DFT results

formula & space group & system & functional & result \\
\hline
rhombohedral antimony & - & substitutional Ta (TaSb), 1 in every 54 substituted & r2SCAN meta-GGA & unit cell dimension a 4.339 Å; c-axis length 11.41 Å; ⟨d⟩ from the doped site to its 6 NNs 2.876 Å; relative change in volume per atom -1.687 % \\
Zr6RuBi2 & P31m & neutral Ru-on-Bi antisite, 27-atom cell & vdW-DF2 & DOS within ~0.4 eV of EF 1.024 states/eV per atom \\